First-principles data

* BeMnO2 (space group P3121): r²SCAN+U formation energy per atom -2.4 eV/atom